[r2SCAN] KNa2AsO4 in I-42m: volume = 15 Å³/atom